Calculated properties

Task: estimate the PBEsol+D3(BJ) result for neutral antisite Mg on the Cd sublattice (site 1 of 2) in Zn2Cd3Mg3O8 (space group No. 38) (periodic cell with 32 atoms).
Answer: calculated largest spacing between adjacent energy levels near the Fermi level 0.510 eV and calculated energy gap between occupied and unoccupied states 0.510 eV

Q: What does r²SCAN+rVV10 give for a neutral O vacancy (site 1 of 3) in beta-Ni2P2O7 (33-atom simulation cell, with respect to the elemental phases) (remark: not the ground state; doubtful: it includes the strain energy of another functional's geometry)?
A: The formation energy E_f is 3.82 eV.

Q: What does r2SCAN give for Au substituting for Cu in IrCoCuSi (space group F-43m) (1 in 8)?
A: The a-axis length is 5.763 angstrom, the mean dopant–neighbour distance over the 8 closest atoms is 2.581 angstrom and the lattice volume change on a per-atom basis is 2.123 %.

Q: What does HSE06 give for AlSc5YN7 (space group No. 8)?
A: The calculated largest spacing between adjacent energy levels near the Fermi level is 1.179 eV and the calculated energy gap between occupied and unoccupied states is 1.179 eV.